Computed values

1. Cs₄NCl (#215), silicon dopant on a nitrogen site, 1/4 substitution: DFT-PBEsol (remark: doubtful: the moment doesn't fit the electron count, so bands are partly filled on this k-mesh) total spin magnetic moment of the cell 1.317 Bohr magnetons, largest local spin magnetic moment μ_spin 0.385 Bohr magnetons
2. TiWO₅ (#9), tantalum dopant on a tungsten site, 1/4 substitution: DFT-PBEsol total spin magnetic moment of the cell 0.995 Bohr magnetons, largest local spin magnetic moment μ_spin 0.187 Bohr magnetons
3. ordered Hf₀.₅Zr₀.₅O₂ (#4), nitrogen dopant on an oxygen site (site 2 of 4), 12.5% N doping: DFT (LDA) total spin magnetic moment of the cell 1 Bohr magnetons, largest local spin magnetic moment μ_spin 0.571 Bohr magnetons
4. rutile SnO2 (P42/mnm), N substituting for O, under +3% of biaxial strain in the (001) plane, 25% N: DFT (r2SCAN) total spin magnetic moment of the cell 1 Bohr magnetons, largest local spin magnetic moment μ_spin 0.620 Bohr magnetons
5. BaSb₂O₆ (#162), neutral vacancy on the antimony sublattice, 27-atom supercell: PBEsol+D3 total spin magnetic moment of the cell 5 Bohr magnetons, largest local spin magnetic moment μ_spin 0.416 Bohr magnetons
6. SbNiO₃ (#146), fluorine dopant on an oxygen site (site 2 of 2), 1/24 substitution: DFT-PBE total spin magnetic moment of the cell 1 Bohr magnetons, largest local spin magnetic moment μ_spin 1.440 Bohr magnetons
7. ordered MoS₀.₅Se₀.₅Te (#8), neutral vacancy on the tellurium sublattice (site 4 of 4), 24-atom supercell: DFT (r2SCAN) (remark: doubtful) total spin magnetic moment of the cell 0.125 Bohr magnetons, largest local spin magnetic moment μ_spin 0.486 Bohr magnetons
8. Na₂LiSc₃S₆ (#10), zirconium dopant on a scandium site (site 1 of 2), 1/6 substitution: WC (remark: doubtful) total spin magnetic moment of the cell 0.003 Bohr magnetons, largest local spin magnetic moment μ_spin 0.001 Bohr magnetons
9. Sr2TiFeO6 (P4/mmm), Pt substituting for Ti, 1 in 4: DFT (r2SCAN) (remark: doubtful) total spin magnetic moment of the cell 15.29 Bohr magnetons
10. ordered In₀.₅Al₀.₂₅Ga₀.₂₅S₀.₂₅Se₀.₇₅ (#156), germanium dopant on an aluminum site, 1/4 substitution: PBE+D3(BJ) (remark: doubtful: the moment doesn't fit the electron count, so bands are partly filled on this k-mesh) total spin magnetic moment of the cell 0.556 Bohr magnetons, largest local spin magnetic moment μ_spin 0.094 Bohr magnetons
11. CdZnTe2 (P3m1), Sb substituting for Cd (site 3 of 3), 1 in 12: r2SCAN+D3(BJ)-ATM (remark: doubtful: the moment doesn't fit the electron count, so bands are partly filled on this k-mesh) total spin magnetic moment of the cell 0.772 Bohr magnetons, largest local spin magnetic moment μ_spin 0.229 Bohr magnetons
12. ordered Sn₀.₅Si₀.₂₅Ge₀.₂₅O₂ (#71), neutral vacancy on the tin sublattice, 24-atom supercell: DFT (LDA) (remark: doubtful) total spin magnetic moment of the cell 3.958 Bohr magnetons, largest local spin magnetic moment μ_spin 0.674 Bohr magnetons
13. InGa3N4 (P3m1), C substituting for N (site 3 of 4), 25% C: DFT-PBE (remark: doubtful) total spin magnetic moment of the cell 0.180 Bohr magnetons, largest local spin magnetic moment μ_spin 0.079 Bohr magnetons
14. Ca₂AsCl (#156), copper dopant on a calcium site (6-fold site), biaxially strained by +1.5% in the ordered crystal's own (0001) plane, 1 out of 18: LDA+U (remark: doubtful) total spin magnetic moment of the cell 0.991 Bohr magnetons
15. Cs₂LiGaF₆ (#164), neutral vacancy on the fluorine sublattice, 30-atom supercell: PBEsol+D3(BJ) total spin magnetic moment of the cell 1 Bohr magnetons, largest local spin magnetic moment μ_spin 0.474 Bohr magnetons
16. ordered W₀.₂₅Mo₀.₇₅STe (#156), phosphorus dopant on a sulfur site (site 3 of 4), 1/16 substitution: r2SCAN+rVV10 (remark: doubtful) total spin magnetic moment of the cell 0.204 Bohr magnetons, largest local spin magnetic moment μ_spin 0.030 Bohr magnetons
17. ordered AlSb₀.₇₅P₀.₂₅ (#215), neutral interstitial antimony, 32-atom supercell: LAK (remark: doubtful) total spin magnetic moment of the cell 1.007 Bohr magnetons
18. LaYAl₂O₆ (#155), cadmium dopant on an aluminum site, 1/8 substitution: PBE0 total spin magnetic moment of the cell 1 Bohr magnetons
19. Sr2TiSnO6 (I4/m), neutral Sr vacancy, 30-atom cell: DFT-PBE (remark: doubtful: the moment doesn't fit the electron count, so bands are partly filled on this k-mesh) total spin magnetic moment of the cell 0.813 Bohr magnetons, largest local spin magnetic moment μ_spin 0.071 Bohr magnetons
20. TiPtSi (#119), neutral platinum-on-titanium antisite, biaxially strained by -0.8% in the (001) plane (ordered-cell indices), supercell of 24 atoms: DFT (LDA) (remark: doubtful) total spin magnetic moment of the cell 0.002 Bohr magnetons, largest local spin magnetic moment μ_spin 0.000 Bohr magnetons
21. kalsilite (KAlSiO4) (P63), N substituting for O (2-fold site), 4.17% N: DFT (r2SCAN) total spin magnetic moment of the cell 1.002 Bohr magnetons
22. NaCrSe₂ (#166), magnesium dopant on a sodium site, 1/7 substitution: DFT (r2SCAN) total spin magnetic moment of the cell 22 Bohr magnetons, largest local spin magnetic moment μ_spin 3.294 Bohr magnetons
23. ordered Hf₀.₅Zr₀.₅GeO₄ (#82), gallium dopant on a germanium site (site 1 of 2), 1/4 substitution: DFT-PBE (remark: doubtful) total spin magnetic moment of the cell 0.999 Bohr magnetons
24. AlF3 (Pm-3m), Ti substituting for Al, 1 in 8: DFT-PBE total spin magnetic moment of the cell 1 Bohr magnetons, largest local spin magnetic moment μ_spin 0.712 Bohr magnetons
25. cubic SrTiO₃, lanthanum dopant on a strontium site, 25% La doping: DFT-PBE (remark: doubtful) total spin magnetic moment of the cell 0.488 Bohr magnetons, largest local spin magnetic moment μ_spin 0.109 Bohr magnetons
26. alpha-cristobalite SiO₂, boron dopant on a silicon site, 12.5% B doping: PBE+D3 total spin magnetic moment of the cell 1 Bohr magnetons, largest local spin magnetic moment μ_spin 0.140 Bohr magnetons
27. FePI (Pmn21), Ge substituting for P, 1 in 8: DFT-PBEsol (remark: doubtful: the moment doesn't fit the electron count, so bands are partly filled on this k-mesh) total spin magnetic moment of the cell 0.852 Bohr magnetons, largest local spin magnetic moment μ_spin 0.290 Bohr magnetons
28. corundum-type In₂O₃ (#167), neutral vacancy on the indium sublattice, 30-atom supercell: DFT-PBEsol total spin magnetic moment of the cell 2.999 Bohr magnetons, largest local spin magnetic moment μ_spin 0.486 Bohr magnetons
29. MoSeTe (#164), neutral vacancy on the selenium sublattice, biaxially strained by +1.2% in the (0001) plane (ordered-cell indices), supercell of 24 atoms: DFT (r2SCAN) (remark: doubtful) total spin magnetic moment of the cell 0.123 Bohr magnetons, largest local spin magnetic moment μ_spin 0.053 Bohr magnetons
30. AgAuF₄ (#69), lead dopant on a silver site, 1/4 substitution: DFT (r2SCAN) total spin magnetic moment of the cell 0.999 Bohr magnetons, largest local spin magnetic moment μ_spin 0.166 Bohr magnetons
31. ordered Mg₀.₅Zn₀.₅O (#187), nitrogen dopant on an oxygen site (next to 3 Mg and 2 Zn), 25% N doping: DFT (r2SCAN) total spin magnetic moment of the cell 1 Bohr magnetons
32. Al₂CS (#160), neutral vacancy on the aluminum sublattice (3-fold site), 28-atom supercell: DFT-PBEsol total spin magnetic moment of the cell 1 Bohr magnetons, largest local spin magnetic moment μ_spin 0.145 Bohr magnetons